Relaxed structures from a DFT study of a free-standing (111) film of 6 cation layers cut from polar orthorhombic (Pca21) ZrO2; polar axis c, with 1 × (OH⁻ added on the positive face and H⁺ added on the negative face), doped with 2 N for O and 1 O vacancy per 46 Å² cell

They can include metastable forms, forms that only their symmetry keeps from distorting, and reference structures, such as a clean host or a free molecule. Many lattices were held, and may come from another functional. Learned potentials proposed many of the starting structures, and made any amorphous part.

A film (2 H, 2 N, 46 O and 24 Zr atoms), relaxed in r2SCAN+rVV10:
74
Lattice="7.1749 0 0 3.5716 6.3778 0 0 0 32.7" pbc="T T F"
H 5.631 5.296 6.99
O 5.629 4.541 7.589
O 0.673 0.293 8.069
O 8.685 5.683 8.078
O 3.596 2.481 8.248
Zr 3.563 4.854 8.736
Zr 5.199 1.241 8.989
Zr 1.775 1.678 9.012
O 6.845 2.55 9.006
Zr 7.148 4.608 9.111
O 3.3 0.25 9.648
O 9.065 3.703 9.774
O 4.976 4.637 10.107
O 9.88 6.342 10.262
O 4.59 2.007 10.933
O 1.527 1.386 11.03
O 7.196 4.581 11.309
Zr 3.425 0.398 11.798
Zr 5.305 3.652 11.909
Zr 8.793 3.335 11.966
Zr 7.125 0.175 12.082
O 3.287 4.443 12.23
O 6.919 2.245 12.61
O 5.42 5.739 12.773
O 5.099 0.123 12.899
O 2.806 1.961 13.147
O 8.147 4.02 13.932
O 5.119 3.397 14.012
O 7.193 0.228 14.342
Zr 6.986 2.413 14.75
Zr 5.19 5.335 14.944
Zr 8.897 5.67 14.863
Zr 3.522 2.21 15.038
O 3.311 0.081 15.087
O 3.312 4.262 15.585
O 5.387 1.384 15.713
O 1.515 2.123 15.843
O 6.373 3.984 16.134
O 4.581 6.024 16.915
O 8.681 5.423 16.964
O 3.585 2.243 17.311
Zr 3.385 4.429 17.719
Zr 1.711 1.327 17.821
Zr 5.186 0.975 17.895
O 6.89 2.089 18.011
Zr 7.076 4.228 18.019
O 6.88 6.287 18.558
O 8.952 3.422 18.688
O 5.077 4.129 18.835
O 9.957 5.998 19.063
O 4.667 1.628 19.887
O 1.508 1.111 19.954
O 7.127 4.233 20.305
Zr 3.393 0.084 20.676
Zr 5.271 3.35 20.845
Zr 8.764 3.007 20.897
Zr 10.622 6.269 20.941
O 3.307 4.12 20.985
O 6.844 1.95 21.519
O 5.323 5.539 21.679
O 8.588 5.921 21.773
O 2.997 1.668 22.015
O 5.264 3.317 23.009
O 8.439 3.391 22.965
O 7.021 0.053 23.104
Zr 6.865 2.007 23.613
Zr 8.78 5.353 23.813
Zr 3.297 2.334 23.911
Zr 5 5.291 23.868
O 5.016 1.141 24.39
O 6.91 5.042 24.52
N 3.299 4.301 24.614
N 1.561 1.217 24.688
H 1.624 1.167 25.71

A film (2 H, 2 N, 46 O and 24 Zr atoms), relaxed in r2SCAN+rVV10:
74
Lattice="7.1749 0 0 3.5716 6.3778 0 0 0 32.6" pbc="T T F"
H 5.625 5.269 6.981
O 5.621 4.515 7.582
O 0.665 0.268 8.062
O 8.677 5.657 8.07
O 3.589 2.455 8.241
Zr 3.555 4.829 8.727
Zr 5.192 1.215 8.982
Zr 1.768 1.652 9.004
O 6.837 2.524 8.999
Zr 7.141 4.582 9.102
O 3.292 0.223 9.641
O 9.057 3.677 9.765
O 4.968 4.61 10.097
O 9.872 6.314 10.253
O 4.581 1.979 10.924
O 1.518 1.359 11.021
O 7.188 4.553 11.3
Zr 3.415 0.371 11.79
Zr 5.297 3.624 11.898
Zr 8.784 3.308 11.956
Zr 7.117 0.147 12.073
O 3.279 4.415 12.22
O 6.911 2.216 12.6
O 5.411 5.711 12.763
O 5.09 0.095 12.888
O 2.796 1.932 13.138
O 8.137 3.991 13.922
O 5.11 3.367 14
O 7.183 0.198 14.333
Zr 6.976 2.383 14.74
Zr 5.18 5.304 14.932
Zr 8.886 5.64 14.851
Zr 3.512 2.18 15.028
O 3.301 0.05 15.075
O 3.302 4.232 15.573
O 5.377 1.354 15.701
O 1.507 2.093 15.832
O 6.362 3.954 16.124
O 4.572 5.994 16.903
O 8.671 5.39 16.952
O 3.575 2.213 17.301
Zr 3.376 4.399 17.707
Zr 1.701 1.297 17.809
Zr 5.18 0.942 17.878
O 6.884 2.06 17.994
Zr 7.061 4.198 18.011
O 6.871 6.259 18.548
O 8.941 3.393 18.681
O 5.065 4.099 18.825
O 9.952 5.969 19.05
O 1.497 1.081 19.942
O 4.681 1.592 19.865
O 7.109 4.201 20.301
Zr 3.382 0.065 20.665
Zr 5.25 3.308 20.839
Zr 8.755 2.98 20.881
Zr 10.609 6.246 20.931
O 3.293 4.109 20.971
O 6.846 1.915 21.523
O 5.315 5.521 21.681
O 8.57 5.913 21.774
O 3.029 1.677 21.968
O 5.233 3.261 22.989
O 8.415 3.381 22.952
O 6.988 0.002 23.109
Zr 6.921 1.961 23.618
Zr 5.001 5.229 23.839
Zr 8.787 5.312 23.8
Zr 3.268 2.304 23.905
O 1.583 1.196 24.467
O 6.882 5.024 24.511
N 5.047 1.149 24.615
N 3.281 4.259 24.609
H 4.95 0.965 25.619

A film (2 H, 2 N, 46 O and 24 Zr atoms), relaxed in r2SCAN+rVV10:
74
Lattice="7.1749 0 0 3.5716 6.3778 0 0 0 32.8" pbc="T T F"
H 5.719 5.358 6.984
O 5.716 4.606 7.587
O 0.757 0.359 8.069
O 8.773 5.747 8.075
O 3.684 2.545 8.244
Zr 3.649 4.918 8.735
Zr 5.288 1.306 8.988
Zr 1.864 1.743 9.008
O 6.932 2.615 9.005
Zr 7.237 4.673 9.106
O 3.387 0.314 9.646
O 9.154 3.766 9.77
O 5.062 4.703 10.105
O 6.393 0.027 10.261
O 4.675 2.072 10.93
O 1.614 1.449 11.027
O 7.283 4.644 11.305
Zr 3.511 0.462 11.796
Zr 5.393 3.716 11.905
Zr 8.88 3.397 11.962
Zr 7.212 0.237 12.08
O 3.373 4.507 12.228
O 7.005 2.307 12.605
O 5.508 5.801 12.771
O 5.185 0.187 12.896
O 2.889 2.023 13.147
O 8.23 4.082 13.928
O 5.203 3.457 14.007
O 7.279 0.291 14.337
Zr 7.07 2.474 14.744
Zr 5.273 5.397 14.94
Zr 8.982 5.731 14.857
Zr 3.609 2.274 15.04
O 3.394 0.142 15.086
O 3.398 4.325 15.582
O 5.475 1.442 15.71
O 1.599 2.188 15.842
O 6.453 4.043 16.129
O 4.657 6.09 16.911
O 8.766 5.477 16.958
O 3.675 2.306 17.306
Zr 3.471 4.498 17.723
Zr 1.8 1.391 17.815
Zr 5.28 1.029 17.889
O 6.978 2.149 18.01
Zr 7.168 4.281 18.008
O 6.957 6.346 18.532
O 9.042 3.475 18.683
O 5.167 4.193 18.833
O 10.021 6.056 19.075
O 4.734 1.696 19.874
O 1.602 1.176 19.962
O 7.225 4.288 20.28
Zr 3.476 0.141 20.633
Zr 5.36 3.406 20.831
Zr 8.853 3.081 20.895
O 3.397 4.169 20.983
Zr 3.553 6.336 20.98
O 6.927 2.031 21.515
O 5.446 5.562 21.647
O 8.651 5.978 21.742
O 3.087 1.701 22.028
O 5.299 3.374 23.03
O 8.539 3.489 22.98
N 7.114 0.04 23.142
Zr 6.996 1.975 23.612
Zr 8.874 5.448 23.739
Zr 5.116 5.309 23.793
Zr 3.362 2.233 23.936
O 5.11 1.209 24.434
O 6.985 5.388 24.466
O 1.666 1.367 24.592
N 3.384 4.271 24.796
H 3.298 4.285 25.816

A film (2 H, 2 N, 46 O and 24 Zr atoms), relaxed in r2SCAN+rVV10:
74
Lattice="7.1749 0 0 3.5716 6.3778 0 0 0 32.8" pbc="T T F"
H 5.643 5.178 7.022
O 5.654 4.402 7.595
O 0.698 0.141 8.071
O 8.717 5.513 8.078
O 3.625 2.354 8.245
Zr 3.597 4.693 8.744
O 6.9 2.405 8.939
Zr 5.256 1.089 8.959
Zr 1.802 1.543 8.992
Zr 7.171 4.453 9.112
O 3.321 0.11 9.609
O 9.097 3.563 9.799
O 5.004 4.474 10.128
O 9.919 6.181 10.246
O 4.726 1.823 10.883
O 1.539 1.265 11.019
O 7.184 4.414 11.325
Zr 3.45 0.255 11.734
Zr 5.292 3.5 11.948
Zr 8.808 3.183 11.961
Zr 7.089 0.08 12.083
O 3.335 4.333 12.263
O 6.91 2.142 12.587
O 5.421 5.76 12.83
O 8.599 6.141 12.889
O 3.117 1.882 12.973
O 5.319 3.458 14.128
O 8.487 3.556 14.07
O 7.027 0.268 14.321
Zr 6.956 2.285 14.863
Zr 3.432 2.478 14.895
Zr 8.86 5.483 14.904
Zr 5.047 5.49 14.986
O 4.962 1.22 15.466
O 1.839 1.331 15.462
N 3.359 4.4 15.6
O 6.913 4.878 15.707
N 6.949 2.325 17.041
O 8.861 5.648 17.034
O 4.793 5.924 17.04
O 3.489 2.401 17.242
Zr 5.215 1.23 17.737
Zr 1.668 1.437 17.68
Zr 3.394 4.553 17.74
Zr 7.096 4.45 17.805
O 3.368 0.083 18.468
O 8.827 3.551 18.566
O 5.235 4.009 18.62
O 6.611 0.039 18.934
O 1.605 1.318 19.848
O 4.718 1.78 19.79
O 7.172 4.477 20.175
Zr 3.438 0.28 20.543
Zr 5.349 3.506 20.685
O 3.348 4.313 20.655
Zr 7.154 0.131 20.848
Zr 8.778 3.235 20.792
O 6.927 2.132 21.434
O 5.366 5.643 21.516
O 8.743 6.242 21.631
O 2.919 1.892 21.949
O 5.144 3.369 22.792
O 8.195 3.878 22.757
O 7.219 0.166 23.139
Zr 7.006 2.278 23.64
Zr 5.129 5.199 23.64
Zr 8.883 5.655 23.59
Zr 3.396 2.179 23.862
O 6.856 6.243 23.902
O 5.258 1.297 24.38
O 3.257 4.32 24.364
O 1.537 1.933 24.619
O 6.259 3.836 25
H 6.745 4.119 25.778

A film (2 H, 2 N, 46 O and 24 Zr atoms), relaxed in r2SCAN+rVV10:
74
Lattice="7.1749 0 0 3.5716 6.3778 0 0 0 32.7" pbc="T T F"
H 5.653 5.175 6.985
O 5.669 4.353 7.499
O 0.872 0.135 7.898
O 8.711 5.582 8.052
O 3.571 2.308 8.26
Zr 3.621 4.74 8.622
Zr 5.162 1.074 8.97
Zr 1.771 1.515 9.022
O 6.869 2.358 8.96
Zr 7.125 4.444 9.046
O 3.247 0.078 9.563
O 9.019 3.641 9.766
O 4.896 4.127 10.006
O 10.265 6.19 10.04
O 4.916 1.449 11.057
O 1.717 1.392 11.156
O 7.031 4.553 11.233
Zr 3.368 0.177 11.842
Zr 6.985 0.381 11.932
Zr 5.243 3.45 11.907
Zr 8.665 3.433 11.942
O 6.935 2.353 12.432
O 4.932 5.521 12.461
O 9.006 5.545 12.457
O 3.368 2.902 12.646
N 3.381 0.276 13.89
O 8.394 3.697 14.014
O 5.395 3.579 14.061
O 7.002 0.413 14.2
Zr 3.51 2.45 14.747
Zr 5.196 5.667 14.745
Zr 8.702 5.671 14.696
Zr 6.974 2.5 15.055
O 3.376 4.431 15.399
O 5.129 1.434 15.503
O 1.753 1.709 15.483
O 6.819 4.665 15.799
O 8.859 5.668 16.843
O 4.742 6.078 16.784
O 3.573 2.496 17.129
N 6.976 2.366 17.225
Zr 3.452 4.635 17.542
Zr 1.756 1.519 17.634
Zr 5.25 1.229 17.696
Zr 7.162 4.47 17.832
O 3.383 0.144 18.389
O 8.968 3.632 18.533
O 5.194 4.252 18.616
O 10.136 6.337 18.876
O 4.724 1.862 19.703
O 1.6 1.351 19.782
O 7.211 4.511 20.114
Zr 3.457 0.331 20.493
Zr 5.359 3.565 20.631
Zr 8.813 3.275 20.748
Zr 7.175 0.158 20.779
O 3.363 4.365 20.772
O 6.944 2.169 21.37
O 5.412 5.696 21.459
O 8.747 6.317 21.571
O 2.938 1.914 21.889
O 5.177 3.408 22.736
O 8.206 3.924 22.699
O 7.241 0.203 23.067
Zr 8.908 5.694 23.525
Zr 7.024 2.315 23.573
Zr 5.154 5.24 23.581
Zr 3.421 2.218 23.804
O 6.881 6.28 23.853
O 5.282 1.333 24.32
O 3.28 4.359 24.305
O 1.562 1.971 24.549
O 6.277 3.871 24.942
H 6.769 4.157 25.715

A film (2 H, 2 N, 46 O and 24 Zr atoms), relaxed in r2SCAN+rVV10:
74
Lattice="7.1749 0 0 3.5716 6.3778 0 0 0 32.7" pbc="T T F"
H 5.669 5.16 6.982
O 5.676 4.341 7.498
O 0.892 0.128 7.885
O 8.719 5.568 8.051
O 3.572 2.297 8.256
Zr 3.632 4.735 8.607
Zr 5.159 1.06 8.967
Zr 1.779 1.502 9.024
O 6.872 2.346 8.964
Zr 7.132 4.431 9.053
O 3.256 0.064 9.569
O 9.021 3.629 9.776
O 4.896 4.119 9.998
O 10.285 6.191 10.018
O 4.906 1.434 11.052
O 1.742 1.369 11.163
O 7.031 4.546 11.237
Zr 3.379 0.156 11.869
Zr 7.037 0.37 11.905
Zr 5.242 3.41 11.888
Zr 8.669 3.429 11.953
O 6.949 2.332 12.391
O 9.039 5.549 12.426
O 4.962 5.487 12.466
O 3.349 2.88 12.671
N 3.399 0.251 13.95
O 5.392 3.491 14.018
O 8.258 3.799 13.991
O 7.068 0.407 14.154
Zr 8.857 5.702 14.646
Zr 5.206 5.548 14.727
Zr 3.578 2.369 14.775
Zr 6.998 2.518 15.093
O 3.383 4.403 15.319
O 5.224 1.381 15.53
O 1.747 1.883 15.537
O 6.57 4.454 15.932
O 4.641 6.135 16.701
O 8.807 5.546 16.769
O 3.648 2.485 17.082
O 6.974 2.28 17.292
Zr 3.467 4.602 17.51
Zr 5.186 1.088 17.728
Zr 1.851 1.464 17.664
Zr 7.159 4.489 17.904
N 3.376 0.126 18.364
O 8.982 3.564 18.507
O 5.161 4.224 18.612
O 10.12 6.256 18.845
O 4.779 1.811 19.713
O 1.541 1.329 19.787
O 7.183 4.436 20.121
Zr 3.422 0.293 20.475
Zr 5.326 3.521 20.643
Zr 7.138 0.117 20.779
Zr 8.791 3.231 20.766
O 3.34 4.322 20.775
O 6.924 2.12 21.402
O 5.38 5.662 21.451
O 8.722 6.249 21.557
O 2.929 1.887 21.88
O 5.155 3.374 22.74
O 8.188 3.873 22.71
O 7.208 0.154 23.064
Zr 8.881 5.649 23.518
Zr 6.995 2.27 23.581
Zr 5.127 5.205 23.582
Zr 3.394 2.178 23.803
O 6.858 6.236 23.843
O 5.253 1.292 24.318
O 3.254 4.313 24.307
O 1.539 1.909 24.547
O 6.251 3.833 24.946
H 6.74 4.122 25.718

A film (2 H, 2 N, 46 O and 24 Zr atoms), relaxed in r2SCAN+rVV10:
74
Lattice="7.1749 0 0 3.5716 6.3778 0 0 0 32.8" pbc="T T F"
H 5.695 5.028 6.995
O 5.705 4.254 7.57
O 4.325 6.373 8.044
O 8.766 5.374 8.059
O 3.673 2.212 8.226
Zr 3.646 4.555 8.717
O 6.945 2.261 8.924
Zr 5.296 0.952 8.95
Zr 1.85 1.395 8.971
Zr 7.217 4.313 9.088
O 6.945 6.344 9.594
O 1.969 3.42 9.772
O 5.057 4.345 10.102
O 9.967 6.038 10.224
O 4.76 1.69 10.876
O 1.59 1.118 10.992
O 7.238 4.272 11.306
Zr 3.503 0.104 11.73
Zr 8.867 3.04 11.914
Zr 5.344 3.378 11.929
Zr 3.546 6.285 12.059
O 3.384 4.174 12.21
O 6.962 1.992 12.537
O 5.467 5.614 12.811
O 8.651 5.999 12.885
O 3.13 1.726 12.968
O 5.395 3.343 14.098
O 8.543 3.415 14.057
O 7.075 0.113 14.282
Zr 6.995 2.138 14.702
Zr 3.381 2.325 14.885
Zr 8.935 5.366 14.933
Zr 5.108 5.374 15.057
O 4.978 1.145 15.448
O 1.779 1.155 15.484
N 3.44 4.239 15.541
O 7.039 4.878 15.731
O 6.964 2.315 16.781
O 9.247 5.71 17.018
O 3.326 2.211 17.206
N 5.015 5.619 17.324
Zr 5.181 1.234 17.627
Zr 1.45 1.3 17.735
Zr 3.403 4.282 17.72
Zr 6.783 4.508 17.842
O 8.565 3.538 18.463
O 5.226 3.236 18.564
O 7.437 6.343 18.648
O 6.848 0.875 18.913
O 2.123 1.536 19.791
O 3.333 4.568 19.86
O 6.753 4.445 20.164
Zr 8.681 3.447 20.549
Zr 3.281 0.136 20.704
Zr 6.705 0.255 20.824
O 4.934 1.503 20.765
Zr 4.945 3.558 20.801
O 8.686 5.411 21.512
O 4.904 5.805 21.461
O 7.408 2.169 21.599
O 3.105 3.065 21.922
O 3.283 0.343 22.793
O 5.661 3.807 22.81
O 6.698 0.244 23.11
Zr 6.865 2.313 23.594
Zr 4.983 5.7 23.631
Zr 8.431 5.82 23.654
O 8.335 3.795 23.795
Zr 3.132 2.602 23.853
O 1.482 1.359 24.398
O 4.956 1.615 24.406
O 3.667 4.441 24.541
O 6.678 5.473 25.045
H 6.548 6.048 25.805

A film (2 H, 2 N, 46 O and 24 Zr atoms), relaxed in r2SCAN+rVV10:
74
Lattice="7.1749 0 0 3.5716 6.3778 0 0 0 32.9" pbc="T T F"
H 3.666 2.552 7.015
O 1.007 0.011 7.963
N 3.566 2.657 8.032
O 8.801 5.702 8.08
O 6.95 2.599 8.706
Zr 3.514 4.886 8.793
Zr 1.814 1.583 8.947
Zr 5.175 1.28 9.017
Zr 7.317 4.631 9.245
N 3.393 0.308 9.649
O 9.124 3.734 9.871
O 5.183 4.485 9.904
O 6.519 0.068 10.19
O 4.746 2.054 10.943
O 1.559 1.471 11.045
O 7.266 4.626 11.361
Zr 3.467 0.475 11.758
Zr 5.371 3.735 11.896
Zr 8.88 3.377 12.004
Zr 7.181 0.278 12.096
O 3.392 4.52 12.126
O 6.98 2.33 12.648
O 5.463 5.82 12.748
O 5.178 0.158 12.871
O 2.902 2.059 13.147
O 5.179 3.491 14.015
O 8.247 4.086 13.959
O 7.255 0.306 14.349
Zr 7.048 2.503 14.769
Zr 5.25 5.42 14.946
Zr 8.954 5.762 14.858
Zr 3.587 2.3 15.05
O 3.377 0.163 15.07
O 3.377 4.347 15.598
O 5.449 1.47 15.722
O 1.58 2.196 15.853
O 6.443 4.073 16.133
O 4.649 6.108 16.919
O 8.749 5.514 16.974
O 3.65 2.322 17.314
Zr 3.449 4.515 17.73
Zr 1.779 1.407 17.833
Zr 5.251 1.057 17.904
O 6.951 2.176 18.032
Zr 7.156 4.317 18.016
O 6.944 6.366 18.563
O 9.018 3.498 18.689
O 5.147 4.205 18.821
O 10.038 6.097 19.085
O 4.665 1.722 19.884
O 1.598 1.177 19.962
O 7.213 4.344 20.277
Zr 3.445 0.163 20.679
Zr 5.354 3.401 20.803
Zr 8.805 3.106 20.923
O 3.35 4.193 21.001
Zr 3.566 6.36 20.961
O 6.933 1.996 21.537
O 5.411 5.52 21.639
O 8.736 6.163 21.752
O 2.908 1.733 22.079
O 5.17 3.23 22.906
O 8.185 3.757 22.867
O 0.061 0.03 23.236
Zr 7.013 2.141 23.745
Zr 8.9 5.52 23.696
Zr 5.144 5.06 23.756
Zr 3.409 2.039 23.985
O 6.871 6.103 24.036
O 5.276 1.156 24.493
O 3.27 4.185 24.475
O 1.549 1.804 24.728
O 6.261 3.692 25.116
H 6.757 3.982 25.885

A film (2 H, 2 N, 46 O and 24 Zr atoms), relaxed in r2SCAN+rVV10:
74
Lattice="7.1749 0 0 3.5716 6.3778 0 0 0 32.9" pbc="T T F"
H 3.68 2.453 7.017
O 0.906 0.041 8.048
N 3.577 2.575 8.031
O 8.717 5.753 8.08
O 6.877 2.561 8.649
Zr 3.434 4.815 8.832
Zr 5.213 1.29 9.006
Zr 1.759 1.625 8.964
Zr 7.308 4.576 9.231
O 3.366 0.275 9.673
N 9.045 3.685 9.828
O 5.14 4.47 9.912
O 6.404 0.051 10.242
O 4.644 2.037 10.909
O 1.541 1.363 11.033
O 7.208 4.643 11.369
Zr 3.445 0.446 11.804
Zr 8.832 3.344 11.939
Zr 5.322 3.713 11.892
Zr 7.154 0.238 12.113
O 3.349 4.5 12.159
O 6.94 2.31 12.602
O 5.437 5.785 12.774
O 5.132 0.174 12.9
O 2.857 2.018 13.136
O 8.193 4.074 13.95
O 5.143 3.452 14.013
O 7.222 0.285 14.347
Zr 7.017 2.483 14.749
Zr 8.918 5.726 14.866
Zr 3.554 2.272 15.046
Zr 5.216 5.387 14.953
O 3.337 0.141 15.084
O 3.343 4.32 15.596
O 5.419 1.446 15.723
O 1.541 2.177 15.85
O 6.408 4.043 16.132
O 4.609 6.084 16.918
O 8.715 5.485 16.975
O 3.615 2.298 17.309
Zr 3.414 4.49 17.731
Zr 1.745 1.384 17.829
Zr 5.217 1.034 17.899
O 6.917 2.151 18.039
Zr 7.121 4.29 18.015
O 6.909 6.342 18.558
O 8.985 3.472 18.688
O 5.112 4.182 18.82
O 10 6.071 19.084
O 4.628 1.7 19.881
O 1.563 1.151 19.959
O 7.179 4.32 20.275
Zr 3.41 0.138 20.675
Zr 5.321 3.376 20.802
Zr 8.771 3.081 20.922
O 3.316 4.169 21
Zr 10.706 6.334 20.959
O 6.898 1.972 21.535
O 5.377 5.496 21.638
O 8.7 6.14 21.751
O 2.873 1.708 22.077
O 5.135 3.205 22.904
O 8.149 3.732 22.865
O 0.025 0.005 23.234
Zr 6.977 2.116 23.743
Zr 8.863 5.496 23.695
Zr 5.109 5.036 23.755
Zr 3.373 2.016 23.983
O 6.835 6.079 24.037
O 5.24 1.132 24.492
O 3.235 4.161 24.474
O 1.514 1.78 24.727
O 6.226 3.668 25.115
H 6.722 3.958 25.883

A film (2 H, 2 N, 46 O and 24 Zr atoms), relaxed in r2SCAN+rVV10:
74
Lattice="7.1749 0 0 3.5716 6.3778 0 0 0 33" pbc="T T F"
H 8.687 5.812 7.011
N 8.814 5.715 8.02
O 4.694 6.361 8.101
O 3.623 2.592 8.31
O 6.984 2.567 8.784
Zr 3.534 4.934 8.929
Zr 5.158 1.379 9.102
Zr 1.883 1.599 9.064
Zr 7.309 4.626 9.329
N 3.431 0.296 9.785
O 9.118 3.753 9.953
O 5.232 4.407 9.978
O 6.524 0.036 10.261
O 1.572 1.473 11.136
O 4.793 2.03 11.093
O 7.283 4.62 11.477
Zr 3.497 0.464 11.869
Zr 5.403 3.728 12.004
Zr 8.898 3.379 12.102
Zr 7.192 0.274 12.192
O 3.419 4.512 12.198
O 7.01 2.32 12.76
O 5.471 5.821 12.844
O 5.213 0.13 12.973
O 2.92 2.059 13.251
O 5.204 3.488 14.12
O 8.276 4.078 14.064
O 7.278 0.297 14.449
Zr 7.076 2.497 14.874
Zr 5.275 5.416 15.046
Zr 8.981 5.753 14.963
O 3.403 0.156 15.164
Zr 3.61 2.295 15.151
O 3.402 4.341 15.702
O 5.474 1.464 15.823
O 1.607 2.187 15.957
O 6.471 4.069 16.237
O 4.676 6.103 17.02
O 8.776 5.508 17.079
O 3.677 2.315 17.418
Zr 3.476 4.51 17.833
Zr 1.807 1.401 17.938
Zr 5.278 1.052 18.005
O 6.978 2.17 18.135
Zr 7.184 4.311 18.121
O 6.971 6.361 18.667
O 9.046 3.492 18.793
O 5.174 4.199 18.924
O 10.066 6.091 19.188
O 4.692 1.717 19.987
O 1.625 1.172 20.066
O 7.241 4.339 20.382
Zr 3.473 0.158 20.784
Zr 5.383 3.395 20.906
Zr 8.833 3.101 21.029
O 3.378 4.189 21.105
Zr 3.592 6.354 21.063
O 6.96 1.991 21.64
O 5.438 5.516 21.742
O 8.763 6.158 21.857
O 2.935 1.728 22.184
O 5.197 3.224 23.008
O 8.211 3.752 22.971
O 0.087 0.026 23.34
Zr 7.039 2.136 23.847
Zr 8.926 5.516 23.803
Zr 5.171 5.055 23.858
Zr 3.435 2.035 24.089
O 6.897 6.099 24.142
O 5.302 1.151 24.597
O 3.297 4.18 24.578
O 1.576 1.802 24.834
O 6.287 3.687 25.218
H 6.781 3.974 25.989
